## aqueous conversion of [WO2(H3SiO4)2(OH)]⁻ (distorted trigonal bipyramidal, singlet, ligand bound by 2 O, protonated at O ×6) to [WO2(H2SiO4)(H3SiO4)(H2O)]⁻ (octahedral, singlet, ligand bound by 3 O, protonated at O ×5), balanced by liquid water; ligand, in any protonation state: silicate
LC-ωPBE-D3(BJ)/SMD//B3LYP-D4 with no outer waters results
remark: not checked against measurements
ΔG° at 25 °C: 14.3 kJ/mol

## aqueous conversion of [Ag(NO3)2(H2O)2]⁻ (roughly seesaw, singlet, ligand bound by 2 O) to [Ag(NO3)2]⁻ (linear, singlet, ligand bound by 2 O), balanced by liquid water; ligand, in any protonation state: nitrate
LC-ωPBE-D3(BJ)/SMD//B3LYP-D4 with no outer waters results
remark: not checked against measurements
ΔG° at 25 °C: -21.6 kJ/mol

## aqueous conversion of [Ce(C6H6NO6)(H2O)5] (distorted capped square antiprismatic, doublet, ligand bound by 1 amine N and 3 carboxyl O) to [Ce(C6H6NO6)(H2O)2] (trigonal prismatic, doublet, ligand bound by 1 amine N and 3 carboxyl O), balanced by liquid water; ligand, in any protonation state: nitrilotriacetate
ωB97M-V/SMD//B3LYP-D4 with no outer waters results
remark: not checked against measurements
ΔG° at 25 °C: 10.3 kJ/mol

## aqueous conversion of [CaBr(H2O)6]⁺ (capped octahedral, singlet) to [CaBr(H2O)5]⁺ (octahedral, singlet), atom balance closed with H2O(liq)
ωB97M-V/SMD//B3LYP-D4 with no outer waters results
remark: not checked against measurements
ΔG° at 25 °C: -0.3 kJ/mol

## aqueous conversion of [WO3(C2H4NO2)(C2H5NO2)]⁻ (octahedral, singlet, ligand bound by 1 amine N and 2 carboxyl O, protonated at amine N) to [WO2(C2H4NO2)(C2H5NO2)(OH)2]⁻ (octahedral, singlet, ligand bound by 1 amine N and 1 carboxyl O, protonated at amine N), balanced by liquid water; ligand, in any protonation state: glycinate
ωB97M-V/SMD//B3LYP-D4 with 12 explicit outer waters and a learned potential's vibrations results
remark: not checked against measurements; unsure by about 10 kJ/mol
ΔG° at 25 °C: 13.0 kJ/mol

## aqueous conversion of [Y(C2H6O7P2)(H2O)7]⁺ (capped square antiprismatic, singlet, ligand bound by 2 phosphoryl O, protonated at alcohol O and phosphoryl O ×2) to [Y(C2H6O7P2)(H2O)6]⁺ (square antiprismatic, singlet, ligand bound by 2 phosphoryl O, protonated at alcohol O and phosphoryl O ×2), balanced by liquid water; ligand, in any protonation state: 1-hydroxyethane-1,1-diphosphonate
LC-ωPBE-D3(BJ)/SMD//B3LYP-D4 with no outer waters results
remark: not checked against measurements
ΔG° at 25 °C: -18.7 kJ/mol

## aqueous conversion of [Hf(C2H3NO2)(OH)4]²⁻ (octahedral, singlet, ligand bound by 1 O on N and 1 carbonyl O) to [Hf(C2H4NO2)(OH)5]²⁻ (octahedral, singlet, ligand bound by 1 O on N, protonated at amide N), balanced by liquid water; ligand, in any protonation state: acetohydroxamate
ωB97M-V/SMD//B3LYP-D4 with 12 explicit outer waters and a learned potential's vibrations results
remark: not checked against measurements; unsure by about 10 kJ/mol
ΔG° at 25 °C: 8.0 kJ/mol

## the aqueous conversion of [Co(C2H3O2)(OH)(H2O)4]⁺ (octahedral, singlet, ligand bound by 1 carboxyl O) to [Co(C2H3O2)(OH)(H2O)3]⁺ (octahedral, singlet, ligand bound by 2 carboxyl O), balanced by liquid water; ligand, in any protonation state: acetate
LC-ωPBE-D3(BJ)/SMD//B3LYP-D4 with no outer waters results
remark: not checked against measurements
ΔG° at 25 °C: 4.6 kJ/mol

## aqueous conversion of [Sn(H3SiO4)2(H2O)2] (seesaw, singlet, ligand bound by 2 O, protonated at O ×6) to [Sn(H3SiO4)2(H2O)] (trigonal pyramidal, singlet, ligand bound by 2 O, protonated at O ×6), balanced by liquid water; ligand, in any protonation state: silicate
r²SCAN-D4/SMD//B3LYP-D4 with no outer waters results
remark: not checked against measurements
ΔG° at 25 °C: -0.9 kJ/mol

## aqueous conversion of [Pb(H3SiO4)(OH)(H2O)2] (seesaw, singlet, ligand bound by 1 O, protonated at O ×3) to [Pb(H2SiO4)(H2O)] (trigonal pyramidal, singlet, ligand bound by 2 O, protonated at O ×2), balanced by liquid water; ligand, in any protonation state: silicate
LC-ωPBE-D3(BJ)/SMD//B3LYP-D4 with no outer waters results
remark: not checked against measurements
ΔG° at 25 °C: 7.5 kJ/mol

## aqueous conversion of [Y(C2O4)(OH)(H2O)5] (dodecahedral, singlet, ligand bound by 2 carboxyl O) to [Y(C2O4)(OH)(H2O)4] (pentagonal bipyramidal, singlet, ligand bound by 2 carboxyl O), balanced by liquid water; ligand, in any protonation state: oxalate
r²SCAN-D4/SMD//B3LYP-D4 with no outer waters results
remark: not checked against measurements
ΔG° at 25 °C: -4.8 kJ/mol

## aqueous conversion of [Ga(C2H8N2)3]³⁺ (octahedral, singlet, ligand bound by 6 amine N) to [Ga(C2H8N2)2(C2H9N2)(OH)]³⁺ (octahedral, singlet, ligand bound by 5 amine N, protonated at amine N), balanced by liquid water; ligand, in any protonation state: ethylenediamine
r²SCAN-D4/SMD//B3LYP-D4 with no outer waters results
remark: not checked against measurements
ΔG° at 25 °C: 15.6 kJ/mol

## aqueous conversion of [Ni(C3H4N2)3(H2O)3]²⁺ (octahedral, triplet, ligand bound by 3 ring N, protonated at ring N ×3) to [Ni(C3H4N2)3(H2O)]²⁺ (square planar, singlet, ligand bound by 3 ring N, protonated at ring N ×3), balanced by liquid water; ligand, in any protonation state: imidazole
r²SCAN-D4/SMD//B3LYP-D4 with no outer waters results
remark: not checked against measurements
ΔG° at 25 °C: 57.0 kJ/mol

## aqueous conversion of [Bi(C2O4)(OH)(H2O)3] (pentagonal pyramidal, singlet, ligand bound by 2 carboxyl O) to [Bi(C2O4)(OH)(H2O)4] (pentagonal bipyramidal, singlet, ligand bound by 2 carboxyl O), balanced by liquid water; ligand, in any protonation state: oxalate
ωB97M-V/SMD//B3LYP-D4 with 12 explicit outer waters and a learned potential's vibrations results
remark: not checked against measurements; unsure by about 10 kJ/mol
ΔG° at 25 °C: 7.0 kJ/mol

## aqueous conversion of [Hg(C5H7O2)(H2O)3]⁺ (roughly seesaw, singlet, ligand bound by 1 C) to [Hg(C5H7O2)(H2O)2]⁺ (T-shaped, singlet, ligand bound by 1 C), balanced by liquid water; ligand, in any protonation state: acetylacetonate
PBE0-D3(BJ)/SMD//B3LYP-D4 with no outer waters results
remark: not checked against measurements
ΔG° at 25 °C: -1.0 kJ/mol

## aqueous conversion of [NiBr2(H2O)4] (octahedral, triplet) to [NiBr2(H2O)3] (square pyramidal, triplet), atom balance closed with H2O(liq)
LC-ωPBE-D3(BJ)/SMD//B3LYP-D4 with no outer waters results
remark: not checked against measurements
ΔG° at 25 °C: 12.4 kJ/mol

## aqueous conversion of [WO(C6H6O7)(OH)(H2O)] (distorted octahedral, doublet, ligand bound by 1 alcohol OH and 2 carboxyl O, protonated at carboxyl O and coordinated alcohol O) to [WO(C6H7O7)(OH)2] (octahedral, doublet, ligand bound by 1 alcohol OH and 2 carboxyl O, protonated at carboxyl O ×2 and coordinated alcohol O), balanced by liquid water; ligand, in any protonation state: citrate
ωB97M-V/SMD//B3LYP-D4 with no outer waters results
remark: not checked against measurements
ΔG° at 25 °C: 16.2 kJ/mol

## aqueous conversion of [Ru(C2O4)3]³⁻ (octahedral, doublet, ligand bound by 6 carboxyl O) to [Ru(C2O4)3(H2O)]³⁻ (octahedral, doublet, ligand bound by 5 carboxyl O), balanced by liquid water; ligand, in any protonation state: oxalate
r²SCAN-D4/SMD//B3LYP-D4 with no outer waters results
remark: not checked against measurements
ΔG° at 25 °C: 32.6 kJ/mol

## aqueous conversion of [Ca(C2H5O7P2)(H2O)6]⁻ (distorted capped trigonal prismatic, singlet, ligand bound by 1 phosphoryl O, protonated at alcohol O and phosphoryl O) to [Ca(C2H5O7P2)(H2O)4]⁻ (octahedral, singlet, ligand bound by 2 phosphoryl O, protonated at alcohol O and phosphoryl O), balanced by liquid water; ligand, in any protonation state: 1-hydroxyethane-1,1-diphosphonate
ωB97M-V/SMD//B3LYP-D4 with no outer waters results
remark: not checked against measurements
ΔG° at 25 °C: -21.8 kJ/mol

## aqueous conversion of [Ru(HO2)2(H2O)4]²⁺ (octahedral, triplet, ligand bound by 2 O, protonated at O ×2) to [Ru(HO2)2(H2O)4]²⁺ (octahedral, singlet, ligand bound by 2 O, protonated at O ×2), ligand, in any protonation state: peroxide
r²SCAN-D4/SMD//B3LYP-D4 with no outer waters results
remark: not checked against measurements; a ligand is largely a radical, so the oxidation state is only formal
ΔG° at 25 °C: -25.9 kJ/mol

## aqueous conversion of [Ce(C6H15NO3)(H2O)5]³⁺ (capped square antiprismatic, doublet, ligand bound by 3 alcohol OH and 1 amine N, protonated at coordinated alcohol O ×3) to [Ce(C6H15NO3)(H2O)6]³⁺ (bicapped square antiprismatic, doublet, ligand bound by 3 alcohol OH and 1 amine N, protonated at coordinated alcohol O ×3), balanced by liquid water; ligand, in any protonation state: triethanolamine
LC-ωPBE-D3(BJ)/SMD//B3LYP-D4 with no outer waters results
remark: not checked against measurements
ΔG° at 25 °C: 22.5 kJ/mol

## the aqueous conversion of [Co(C2O4)2(H2O)2]⁻ (octahedral, singlet, ligand bound by 4 carboxyl O) to [Co(C2O4)2(H2O)2]⁻ (octahedral, quintet, ligand bound by 4 carboxyl O), ligand, in any protonation state: oxalate
ωB97M-V/SMD//B3LYP-D4 with no outer waters results
remark: not checked against measurements
ΔG° at 25 °C: 61.8 kJ/mol

## aqueous conversion of [Sn(C2H3O2)(OH)4(H2O)]⁻ (octahedral, singlet, ligand bound by 1 carboxyl O) to [Sn(C2H3O2)(OH)4]⁻ (octahedral, singlet, ligand bound by 2 carboxyl O), balanced by liquid water; ligand, in any protonation state: acetate
PBE0-D3(BJ)/SMD//B3LYP-D4 with no outer waters results
remark: not checked against measurements
ΔG° at 25 °C: -8.8 kJ/mol

## aqueous conversion of [MoO2(C3H2O4)(C3H3O4)(H2O)]⁻ (distorted octahedral, singlet, ligand bound by 3 carboxyl O, protonated at carboxyl O) to [MoO2(C3H2O4)(C3H3O4)]⁻ (octahedral, singlet, ligand bound by 4 carboxyl O, protonated at carboxyl O), balanced by liquid water; ligand, in any protonation state: malonate
ωB97M-V/SMD//B3LYP-D4 with no outer waters results
remark: not checked against measurements
ΔG° at 25 °C: -5.5 kJ/mol